Calculated properties

- CoAg (space group P-6m2): LDA (VWN) mean density of states in a window of roughly ±0.2 eV centred on EF 1.315 states/eV per atom, Fermi-surface average of vF 2.749 10⁵ m/s, spin polarisation in the vicinity of the Fermi level -76.28 %, maximum spin magnetic moment on a single atom 1.730 Bohr magnetons
- LuTiAl2O6 (space group P4/mmm), under 2.5 GPa pressure: DFT (PBE) mean density of states in a window of roughly ±0.2 eV centred on EF 0.304 states/eV per atom, spin polarisation in the vicinity of the Fermi level 100 %, maximum spin magnetic moment on a single atom 0.982 Bohr magnetons
- η-Cu2In (space group P63/mmc): optB88-vdW mean density of states in a window of roughly ±0.2 eV centred on EF 0.209 states/eV per atom
- TiMoS4 (space group P-6m2), -1.5% [1-100] uniaxial strain: rSCAN (remark: doubtful) mean density of states in a window of roughly ±0.2 eV centred on EF 0.130 states/eV per atom
- Ag3Zn3Ga2 (space group Amm2): DFT-LDA (remark: doubtful) mean density of states in a window of roughly ±0.2 eV centred on EF 0.264 states/eV per atom
- MoP (space group I41md), at the lattice parameters of TaP: DFT (PBE) mean density of states in a window of roughly ±0.2 eV centred on EF 0.686 states/eV per atom, Fermi-surface average of vF 3.615 10⁵ m/s
- Sn2C3Si3 (space group P3m1): DFT (PBE) (remark: doubtful) mean density of states in a window of roughly ±0.2 eV centred on EF 0.063 states/eV per atom
- CuGaS2 (space group P3m1): optB86b-vdW (remark: doubtful: the average over energy may be far from the value at the Fermi level itself, and can even change the other way) mean density of states in a window of roughly ±0.2 eV centred on EF 0.132 states/eV per atom